DFT results

- LiNa2 (space group Cmcm): PBEsol V/N 30.9 Å³ per atom
- GaGeMn(100) surface (space group P4/nmm), film 5.9 angstroms in thickness: PBEsol DOS within ~0.2 eV of EF 0.728 states/eV per atom, spin polarization near the Fermi level -31.32 %, maximum atom-resolved spin moment 3.006 μB
- AsClTi (space group P3m1), sheet, 2-layer stack: rev-vdW-DF2 theoretical band gap 0.49 eV
- CsKH2F4 (space group I422): PET-MAD-S 1.6+D3(BJ) (machine-learned potential) formation energy per atom -2.43 eV atom⁻¹
- MoNbS3Se (space group P3m1): r2SCAN (remark: doubtful) DOS within ~0.4 eV of EF 0.357 states/eV per atom
- Ga2PAs, (100) film, about 8 Å thick ({11-20} on the underlying hexagonal axes), with Sb for the outermost As: revPBE E_vac − E_CBM 3.63 eV
- Al4CuRu (space group I422): PET-OMat-S (machine-learned potential) (remark: doubtful: the cell is unstable against strain in DFT) C44 42.36 GPa
- cubic O3SrTi (space group Pm-3m), neutral strontium vacancy, 40-atom supercell, referenced to the pure elements: PBE ΔEf 8.26 eV
- InGaZnO4 (space group R3m): HSE06@PBE theoretical minimum direct band gap 2.862 eV; vs experiment: InGaZnO4 (R-3m): band gap = 3.5 eV (single crystal)
- Ge2Pb3Si(11-20) surface (space group P3m1), film 6.8 angstroms in thickness: PBE nearest-neighbor distance averaged over all atoms 2.708 angstrom, separation of the film's two opposite outermost atomic planes 5.423 angstrom, minimum distance between any two atoms 2.331 angstrom
- BiSb5Te6 (space group P3m1), sulfur on the tellurium site (site 1 of 6), site fraction 1/18: PBE+D3(BJ) theoretical highest occupied to lowest unoccupied eigenvalue gap 0.099 eV
- Cu6GaSn (space group P-6m2), neutral H interstitial, 24-atom cell: PBEsol DOS within ~0.4 eV of EF 0.284 states/eV per atom